First-principles data

La3Tm (Pm-3m) by r2SCAN (remark: 4f moments left out) → magnetic moment 0.00 μB/atom
CaLu2O4 (Fd-3m) by HSEsol → magnetic moment 0.00 μB/atom
Ra2HfTiO6 (Fm-3m) by HSE06 → magnetic moment 0.00 μB/atom
HoSc2Fe9 (R-3m) by r2SCAN (remark: 4f moments left out) → magnetic moment 1.57 μB/atom
Si3O2F6 (C2/c) by HSE06 → magnetic moment 0.00 μB/atom
ZnPt3O6 (Cmmm) by r2SCAN → magnetic moment 0.00 μB/atom
ScTi4Si2N8 (R-3m) by r2SCAN → magnetic moment 0.00 μB/atom
ScZrNbMoC4 (P3m1) by r2SCAN → magnetic moment 0.00 μB/atom
Al2WN3 (I4/mmm) by r2SCAN → magnetic moment 0.00 μB/atom
HgZnAsBr (Pna21) by r2SCAN → magnetic moment 0.00 μB/atom
Lu5Zr2TiN8 (P-3m1) by r2SCAN → magnetic moment 0.00 μB/atom
Lu5In5Te8Se2 (R3m) by r2SCAN → magnetic moment 0.00 μB/atom